First-principles data

| compound | space group | theory | result |
|---|---|---|---|
| In2AlP2As | P-3m1 | DFT (PBEsol) | computed band gap 0.00 eV |
| Pb2SnI6 | P-3m1 | r2SCAN+rVV10 | volume 41.8 Å³/atom |